formula & system & functional & remark & ⁷¹Ga quadrupole coupling C_Q (eQV_zz/h) [MHz] & η$_{Q}$ \\
\hline
InGaZnO$_{4}$ in a low-density amorphous state at 5.24 g/cm³ & Ga atom (bonded to 4 O; 3.88 Å from the defect) at interstitial H (charge +1; as a hydroxyl; nearest metals Ga at 2.3 Å, Zn at 2.6 Å, In at 2.6 Å, Zn at 3.1 Å and Zn at 3.4 Å) & r²SCAN & such values missed their lab check; a learned potential made the glass & -12.3 & 0.55 \\